Task: estimate the r2SCAN+rVV10 result for NdCsS$_{2}$ (P6$_{3}$/mmc).
Answer: root mean square atomic displacement (Cs, ∥ c, 298 K) 0.113 Å, rms displacement of Cs perpendicular to c at 298 K 0.131 Å, root mean square atomic displacement (Nd, ∥ c, 298 K) 0.098 Å, rms displacement of Nd perpendicular to c at 298 K 0.085 Å, root mean square atomic displacement (S, ∥ c, 298 K) 0.098 Å and rms displacement of S perpendicular to c at 298 K 0.097 Å

Q: What does r2SCAN+rVV10 give for PtSrSb (P-6m2)?
A: The root mean square atomic displacement (Sr, ∥ c, 298 K) is 0.102 Å, the rms displacement of Sr perpendicular to c at 298 K is 0.112 Å, the root mean square atomic displacement (Pt, ∥ c, 298 K) is 0.115 Å, the rms displacement of Pt perpendicular to c at 298 K is 0.092 Å, the root mean square atomic displacement (Sb, ∥ c, 298 K) is 0.129 Å and the rms displacement of Sb perpendicular to c at 298 K is 0.085 Å.